When the 24 In atoms in melt-quenched amorphous InGaZnO$_{4}$ (quench rate 3 K/ps) (defect-free, quenched sample 7) is calculated with r2SCAN with semicore states (remark: such values missed their lab check, which had only other elements; a learned potential made the glass), the avg. ¹¹⁵In QCC magnitude (C_Q, all sites) is 196 MHz, the ¹¹⁵In QCC C_Q (mean magnitude over the 9 atoms with an oxygen coordination number of 5) is 187 MHz and the ¹¹⁵In QCC C_Q (mean magnitude over the 13 atoms with an oxygen coordination number of 6) is 197 MHz.